First-principles data

Within r²SCAN on PBEsol geometries, interstitial O at the 1/2⟨110⟩ 60° dislocation in Rh (space group Fm-3m) (Burgers vector 1/2⟨110⟩, line along ⟨110⟩, glide plane (111), one defect per 8.0 Å of line) (remark: this method missed its lab check in other metals) is found to have an E$_{b}$ to the dislocation, positive if attractive of 1.34 eV.
Within HSE06 on r²SCAN geometries, Ga-site C at the 90° As-core Shockley partial in GaAs (gallium arsenide) (space group F$\bar{4}$3m) (Burgers vector 1/6⟨112⟩, line along ⟨110⟩, glide plane (111), core structure: glide set, with the double-period reconstruction, one defect per 16.0 Å of line) (remark: the same calculation in r2SCAN missed its lab check in Si; the core shifts or is rebuilt, so it depends on the defects' spacing; includes the potential of a charged line, which depends on the cell) is found to have a binding energy to the dislocation (positive = attractive) at a Fermi level 0.25 eV above the VBM of 0.44 eV and a binding energy to the dislocation (positive = attractive) at a Fermi level 1.11 eV above the VBM of 2.36 eV.
Rh_Mo at the 1/2⟨111⟩ edge dislocation in Mo (space group Im$\bar{3}$m) (1/2⟨111⟩(110) slip system, dislocation line along ⟨112⟩, one defect every 7.7 Å along the dislocation) was studied in r²SCAN on PBEsol geometries (remark: this method missed its lab check in other metals), where its E$_{b}$ to the dislocation, positive if attractive equals 1.16 eV.
Within HSE06 on r²SCAN geometries, interstitial S at the Lomer edge dislocation in Si (space group Fd-3m) (Burgers vector 1/2⟨110⟩, line along ⟨110⟩, glide plane (001), core structure: 5/7 ring, one defect per 15.4 Å of line) (remark: the same calculation in r2SCAN missed its lab check; the crystal between the cell's cores is strongly sheared) is found to have an E$_{b}$ to the dislocation (q = 0, E$_{b}$ > 0 attractive) of 2.80 eV.
Within r2SCAN meta-GGA, B substituting for C at the Si-core basal-plane 90° Shockley partial in SiC (space group P6$_{3}$mc) (4H polytype, Burgers vector 1/3⟨1-100⟩, line along ⟨11-20⟩, glide plane (0001), core structure: glide set, with the single-period reconstruction, one defect per 12.3 Å of line) (remark: this method missed its lab check in Si) is found to have a binding energy to the dislocation (positive = attractive) at a Fermi level 0.51 eV above the VBM of 2.28 eV and a binding energy to the dislocation (positive = attractive) at a Fermi level 2.07 eV above the VBM of 0.94 eV.
Substitutional Ag on the Ru site at a prismatic ⟨a⟩ edge dislocation in Ru (space group P6$_{3}$/mmc) (b = 1/3⟨11-20⟩, line direction [0001], slip plane (1$\bar{1}$00), one defect per 8.5 Å of dislocation line) was studied in r²SCAN on PBEsol geometries (remark: this method missed its lab check in other metals), where its E$_{b}$ to the dislocation, positive if attractive equals 1.62 eV.
Within r2SCAN meta-GGA, interstitial Li at the 30° Shockley partial in Ge (space group Fd-3m) (Burgers vector 1/6⟨112⟩, line along ⟨110⟩, glide plane (111), core structure: glide set, with its core atoms paired along the line, one defect per 16.1 Å of line) (remark: this method missed its lab check in Si) is found to have a binding energy to the dislocation (positive = attractive) at a Fermi level 0.09 eV above the VBM of 0.37 eV and a binding energy to the dislocation (positive = attractive) at a Fermi level 0.23 eV above the VBM of 0.37 eV.
O_N at an (a+c)-type threading mixed dislocation in GaN (gallium nitride) (space group P6$_{3}$mc) (Burgers vector b = 1/3⟨11-23⟩, ξ ∥ [0001], glide plane (1$\bar{1}$00), most stable core structure found, defect spacing of 10.4 Å along the dislocation line) was studied in r2SCAN meta-GGA (remark: this method missed its lab check in Si; may not be converged with the cell's size; the clean core glided as it trapped holes), where its binding energy to the dislocation (positive = attractive) at a Fermi level 0.5 eV above the VBM equals 1.32 eV and its binding energy to the dislocation (positive = attractive) at a Fermi level 1.99 eV above the VBM equals 1.67 eV.
P_W at the 1/2⟨111⟩ edge dislocation in W (space group Im$\bar{3}$m) (1/2⟨111⟩(110) slip system, dislocation line along ⟨112⟩, one defect every 7.7 Å along the dislocation) was studied in RPBE on PBEsol geometries (remark: the same calculation in r2SCAN missed its lab check), where its E$_{b}$ to the dislocation, positive if attractive equals 1.94 eV.
Ta_Ir at the 60° 1/2⟨110⟩ dislocation in Ir (space group Fm$\bar{3}$m) (1/2⟨110⟩(111) slip system, dislocation line along ⟨110⟩, one defect every 8.1 Å along the dislocation) was studied in r²SCAN on PBEsol geometries (remark: this method missed its lab check in other metals), where its E$_{b}$ to the dislocation, positive if attractive equals 0.56 eV.